Computed values

When a C atom (in C8H19N2OW; bonded to 3 H and C; one of 6 alike) of the adsorbed product of the step O-W(NtBu)2(NMe2)* + H2O → O-W(NtBu)2(OH)* + HNMe2 (earlier: W(NtBu)2(NMe2)2 binds at O-H and loses NMe2 as HNMe2) on surface-hydroxylated m-HfO2(-111) (2.3 OH_t and 2.3 OH_br per nm²) (adsorbed at an areal density of 0.76/nm²) is calculated with HSE06 ΔSCF on r²SCAN+rVV10 geometries (remark: its lab check passed, but had no case like this; the product may have lower forms), the core-level C 1s binding energy (from the vacuum level of the adsorbate-free surface, calibrated to one measured line) is 289.85 eV.
When the reaction O-Ti(NMe2)3* + H2O → O-Ti(NMe2)2(OH)* + HNMe2 (co-reactant's ligand exchange; following O-H* + Ti(NMe2)4 → O-Ti(NMe2)3* + HNMe2; the grafted Ti is bonded to two O and one OH of the surface) on OH-terminated amorphous Ta2O5 (4.7 OH/nm²) (periodic surface cell, 1.27 nm²) is calculated with RPBE//r²SCAN+rVV10 (remark: r2SCAN+rVV10 missed its lab check on barriers; a barrierless path may exist; a higher saddle may lie on the way; a lower path may exist; one patch of a glass that a learned potential made; other bonds change too; the path ends above the lowest product, and the step's own rise may be far lower), the overall barrier (largest rise from any state to a later one, desorption included) is 0.00 eV.
When AlCl3 adsorbed on Ni(111) is calculated with detailed balance with unit sticking on rev-vdW-DF2 (remark: this method missed its lab check on binding energies; some starts fell apart, so it may be short-lived), the log10 of the desorption rate constant in s⁻¹ (200 °C) is -2.6, the log10 of the desorption rate constant in s⁻¹ (300 °C) is 0.6 and the log10 of the desorption rate constant in s⁻¹ (400 °C) is 2.8.
We ran LAK on r²SCAN geometries on an O atom (bonded to 1 In, 1 Ga and 1 Zn; 3.23 Å from the defect) at interstitial H (charge -1; as H on metal; nearest metals Ga at 1.6 Å, Ga at 1.6 Å, Ga at 2.5 Å, Ga at 3.1 Å and Ga at 3.3 Å) in a-In–Ga–Zn–O with cation ratio In:Ga:Zn = 1:4:1 (remark: such values missed their lab check; a learned potential made the glass; usually not the lowest form at this charge; includes a lasting rearrangement of the glass; the sign means little, as η is near 1) and found that its quadrupole coupling C_Q of ¹⁷O is 3.79 MHz.
We ran ωB97M-V/SMD//B3LYP-D4 on the first transition state in the aqueous cleavage of the Si-Ge bond of Si(GeH3)3-GeH3 (a cluster model of SiGe) by HF2⁻ with NH4⁺ (3 further explicit waters, etchant at 1 mol/L, its parts already together, direct path with no adduct; at this point: Si-F forms, Si-Ge breaks and H transfer) and found that its Si-Ge Wiberg bond order (bond to the leaving group) is 0.06, its intrinsic atomic orbital charge on the central Si is 0.60 e, its intrinsic atomic orbital charge on the leaving Ge is -0.39 e and its Si-F Wiberg bond order (forming bond) is 0.54.
We ran DD-PBE0 on oxygen vacancy in amorphous In–Nb–O (In:Nb = 5:1) (site-averaged, EF at the CBM, relative to ½O2) (remark: a learned potential made the glass; not checked against measurements; single trapped electrons weren't searched, and may be lower in hybrids) and found that its formation energy (charge +2) is 3.60 eV.
We ran DFT-r2SCAN on H_i in a-In-La-O (In:La = 5:1) (q = +1, hydroxyl, r(O–In) = 2.27 Å, r(O–La) = 2.35 Å, r(H···O) = 1.66 Å for the next-nearest O) (remark: a learned potential made the glass; this method's wavenumbers just missed their lab check) and found that its harmonic O-H stretch wavenumber is 3205 cm-1, its O-H bond length is 0.987 Å and its Bader charge of H is 0.60 e.
When a Mg atom (bonded to 5 C, and to 2 Ni and Al of the surface) of adsorbed MgCp2 (with a ligand detached from its metal) on bare (110) face of NiAl (adsorbed at an areal density of 1.08/nm²) is calculated with RPBE ΔSCF on r²SCAN+rVV10 geometries (remark: not checked against measurements; partly dissociated, with a bond stretched by over 18%), the core-level Mg 2p3/2 binding-energy shift (relative to Mg bonded to 10 C in gaseous MgCp2, after adding the adsorbate-free surface's work function) is -1.54 eV.
When the gas-phase protolysis Ir(acac)(cod) + HN(CH3)2 → Ir(N(CH3)2)(cod) + Hacac (Hacac: acetylacetone (enol), acac: acetylacetonate, cod: 1,5-cyclooctadiene) is calculated with ωB97X-D3(BJ), the reaction entropy at 298 K and 1 bar is 27.0 J/(mol K) and the zero-point contribution to the reaction enthalpy is -6.2 kJ/mol.
We ran ωB97M-V/C-PCM//B3LYP-D4 on the wet-etch step in which aqueous HF2⁻ with NH4⁺ cleaves the Ge-Ge bond of GeH(GeH3)2-GeH3 (cluster model of Ge) (with 3 extra waters treated explicitly, 1 mol L⁻¹ preassembled etchant, direct pathway involving no adduct) (remark: this method missed its lab check; no saddle was found, so a constrained structure stands in for it) and found that its Gibbs energy of the first transition state relative to the separated reactants (Ge-F forms and Ge-Ge breaks, 25 °C) is 169.3 kJ/mol.
When H interstitial in amorphous In-Sn-Zn-O (In:Sn:Zn = 3:1:2) (5-site mean, 2 In around the site, Fermi level at the CBM, chemical potential μ = ½E(H2)) is calculated with DFT-HSE06 (remark: a learned potential made the glass; not checked against measurements), the formation energy (charge -1, counting only the hydride at -1) is 1.33 eV.
We ran PBE0-D3(BJ)//ωB97X-D3(BJ) on the product complex of the vapor-phase ligand redistribution GaF3 + SiCl4 → GaClF2 + SiCl3F (calculated as a singlet) (remark: not checked against measurements) and found that its enthalpy at 298 K relative to the separated reactants is -114.8 kJ/mol.
When the P-O bond-breaking step in PSG wet etching by aqueous HF (cluster model PO(OH)2-OSi(OH)3) (3 additional explicit H₂O, etchant at 1 mol L⁻¹, associative reaction path) is calculated with PBE0-D3(BJ)/SMD//B3LYP-D4 (remark: this method missed its lab check), the log10 of the Eyring rate per bond in s⁻¹ (25 °C, 1 mol/L of etchant) is -8.6.
When the first TS on the Si–O cleavage pathway for water attack on the SiO2 model cluster Si(OH)F2-OSiH3 in aqueous solution (6 further explicit waters, in pure water, associative path; at this point: Si-O forms) is calculated with B3LYP-D4/C-PCM, the Si-O distance (bond to the leaving group) is 1.617 Å, the magnitude of the imaginary frequency is 157 cm-1, the Si-O distance (forming bond) is 2.289 Å and the angle between the forming bond and the bond to the leaving group is 83 degrees.
We ran DFT-HSE06 on a Ge vacancy near the interface of HfO2 on Ge(001) (4.7 Å into the Ge from interface 1, the upper (001) face of Ge against HfO2, at a site bonded to 4 Ge) (remark: one site in one model; this method missed its lab check) and found that its isotropic Ge-73 hyperfine coupling of the atom with the most spin (charge state -3) is -177.1 MHz.
We ran HSE06-D3(BJ)//r²SCAN+rVV10 with a ωB97M-V cluster correction on the etch step (*O)3Si(CH3) + HF(g) + H2O(g) → (*O)2SiF(CH3) + *OH + H2O(g) (HF breaking the Si-O back bond, with H2O as the proton's relay) on low-cristobalite SiO2(101) with 4.9 Si–CH3 per square nanometre (supercell cross-section 1.63 nm²) (remark: r2SCAN+rVV10 missed its lab check on barriers) and found that its activation barrier (from the adsorbed state) is 1.32 eV, its transition-state energy (relative to the separated reactants) is 0.50 eV and its reverse barrier (from an intermediate) is 0.19 eV.
When an O atom (of a hydroxyl; neighbours Ga at 1.84 Å (which has 4 O), Zn at 2.11 Å (5 O); H at 0.989 Å; 0.99 Å from the defect) at an O vacancy holding two H (charge +2; as one H on metal and a hydroxyl; the missing O was bonded to 2 Ga and 1 Zn; nearest metals Ga at 1.7 Å, Zn at 2.1 Å, Ga at 2.9 Å, Ga at 3.1 Å and Zn at 3.3 Å) in a-In–Ga–Zn–O with cation ratio In:Ga:Zn = 1:2:1 is calculated with HSE06 ΔSCF on r²SCAN geometries (remark: a learned potential made the glass; includes a lasting rearrangement of the glass; without the cell's charged background, about 0.2 eV higher per unit of positive charge), the core-level O 1s binding-energy shift (relative to its element's mean in the defect-free film) is 1.16 eV.
When the reaction Al* + 3 F* + H2O(g) → AlF2(OH)(g) + HF(g) at the added Al atom (originally bonded to 5 F) on α-AlF3(01-12) with an added AlF3 monomer (1.92 nm^2 surface supercell) is calculated with ωB97M-V//r²SCAN+rVV10 (remark: r2SCAN+rVV10 missed its lab check on which materials etch), the overall reaction energy per atom removed is 3.75 eV.
We ran DFT-HSE06 on an O vacancy adjacent to the Si(001)/SiO2 interface in model 3 (layer: amorphous SiO2, distance from interface 1: 4.2 Å, bonded atoms: 2 Si) (remark: one site in one model; one charge is only metastable; this method missed its lab check) and found that its vertical level above valence band of Si (charge +2 to +1) is 0.97 eV, its relaxation energy after the vertical transition (charge +2 to +1) is 1.60 eV and its mass-weighted displacement ΔQ between the charge states (+2/+1) is 2.9 amu^½ Å.
We ran DD-PBE0 on HSE06 geometries on an O vacancy adjacent to substitutional Mg on the Zr site in monoclinic zirconia [P2_1/c] (charge -1, spin 1/2, on the O site with 3 Zr at a mean 2.09 Å, about C1 symmetry, nucleus: Zr with 6 O at 2.04 to 2.26 Å, with the most spin) (remark: hardly checked against measurements for such a metal; much of the isotropic part may be the PAW potential's error; the isotropic part is numerically unsure by about 3 MHz; the orbital term is left out, and may be large; the isotropic part lacks core polarization) and found that its isotropic ⁹¹Zr hyperfine coupling a is -92.6 MHz.
We ran DD-r²SCAN + one-dimensional multiphonon theory with HSE06 coupling on a F interstitial adjacent to substitutional P on the N site in wurtzite gallium nitride (M_tot = 1 μ_B at q = +2, M_tot = 0 μ_B at q = +1, metastable state at q = +1) (remark: it has rearranged away from the named sites; one charge is never the lowest (negative U); depends on where the coupling is taken; such values missed their lab check badly, and real capture can be far faster) and found that its direct multiphonon capture cross-section at 300 K (hole capture at charge +1) is 5.4e-22 cm².
We ran optB86b-vdW on r²SCAN geometries on Re diffusion by exchange with a vacancy in hafnium diboride [P6/mmm] (at a Hf lattice site with a paired Hf vacancy, rich limits bounded by the pure elements or by spontaneously forming vacancies, no competing compounds included) (remark: the same calculation in r2SCAN missed its lab check; may not be converged with the cell's size; diffusion in real samples may be far faster) and found that its activation energy of diffusion with equilibrium vacancies (Hf-rich) is 9.97 eV and its activation energy of diffusion with equilibrium vacancies (B-rich) is 6.85 eV.
When Au on a lattice site in cubic diamond (carbon) (charge +2, spin 1/2, about C3v symmetry, nucleus: C with 4 C at 1.52 to 1.54 Å, 3.64 Å from the atom with the most spin, mean of 3 alike) is calculated with PBEsol on HSE06 geometries, the isotropic ¹³C hyperfine coupling a is 6.94 MHz, the axial ¹³C hyperfine coupling b (A∥ = a + 2b) is 1.55 MHz and the net spin on the atom (in its Voronoi cell) is 0.010 electrons.
We ran r²SCAN-D4/SMD//B3LYP-D4 on Si–Ge bond cleavage in Si(GeH3)2(OH)-GeH3 (SiGe cluster model) by OH⁻ and N(CH3)4⁺ in aqueous solution (3 additional explicit water molecules, 1 M preassociated etchant, associative pathway) (remark: this method missed its lab check; in ωB97M-V/SMD it lies below a neighboring minimum, so is no barrier from that side; the vibrations don't confirm a saddle) and found that its Gibbs energy of the second transition state relative to the separated reactants (Si-Ge breaks, 25 °C) is 4.2 kJ/mol.